At the dielectric-dependent range-separated hybrid r2SCAN level, interstitial Re inside the layer in free-standing monolayer 2H-MoS2 (remark: the same atoms are lower as another defect; such values missed their lab check) shows a charge-state transition level (0/+) referenced to the VBM of 1.17 eV, a charge-state transition level (0/+) under the CBM of 1.58 eV, a vacuum-aligned ε(+1/0) of -5.49 eV, a charge-state transition level (−/0) referenced to the VBM of 2.23 eV, a charge-state transition level (−/0) under the CBM of 0.52 eV and a vacuum-aligned ε(0/-1) of -4.43 eV. According to r²SCAN, interstitial Cl paired with substitutional C in c-silicon (net magnetization 1 μB (q = 0), 0 μB (q = -1), metastable geometry for q = 0) (remark: it has rearranged away from the named sites; this method missed its lab check) has a charge-state transition level (−/0) referenced to the VBM of 0.75 eV and a charge-state transition level (−/0) under the CBM of 0.02 eV. According to HISS, N on the O site in anatase (titania) (spin magnetic moments of 1 and 0 μB in charge states 0 and -1, respectively) (remark: one charge is never the lowest (negative U); this method missed its lab check) has a charge-state transition level (−/0) referenced to the VBM of 2.38 eV and a charge-state transition level (−/0) under the CBM of 2.09 eV. When TiO2 (phase not stated) is measured, the defect level above the valence band is 700 meV (for N, acceptor, N 2p states). According to HSE, interstitial P in orthorhombic Si2CN4 (silicon carbodiimide nitride) [No. 41] (remark: a lower state may be missing; the carriers may be the host's own; a charge may not be stable; the host's gap may be too narrow; this method missed its lab check) has a charge-state transition level (2−/−) referenced to the VBM of 4.64 eV, a charge-state transition level (2−/−) under the CBM of 1.14 eV, a charge-state transition level (3−/2−) referenced to the VBM of 4.93 eV and a charge-state transition level (3−/2−) under the CBM of 0.86 eV.